Calculated properties

1. wurtzite ZnO (P63mc), Cu on Zn's site next to Na on Zn's site, charge -1, spin 1/2, about Cs symmetry: HSE06 summed spin population Σρ(Cu) 0.78 electrons, summed spin population Σρ(Na) 0.00 electrons, summed spin population Σρ(O) 0.21 electrons, summed spin population Σρ(Zn) 0.01 electrons